First-principles data

crystal & case & theory & remark & quadrupole coupling C_Q of ⁶⁷Zn [MHz] \\
\hline
indium zinc oxide (amorphous, 1 In per 5 Zn) & Zn atom (bonded to 4 O; 3.96 Å from the defect) at an O vacancy (charge +2; the missing O was bonded to 1 In and 2 Zn; nearest metals In at 2.1 Å, Zn at 2.3 Å, Zn at 2.4 Å, Zn at 3.1 Å and Zn at 3.1 Å) & HSE06 on r²SCAN geometries & such values missed their lab check; a learned potential made the glass & 16.7 \\
gallium zinc oxide (amorphous, 1 Ga per 5 Zn) & Zn atom (bonded to 4 O; 2.96 Å from the defect) at interstitial H (charge +1; as a hydroxyl; nearest metals Zn at 2.3 Å, Zn at 2.5 Å, Zn at 2.5 Å, Zn at 2.6 Å and Zn at 2.7 Å) & HSE06 on r²SCAN geometries & such values missed their lab check; a learned potential made the glass & 12.6 \\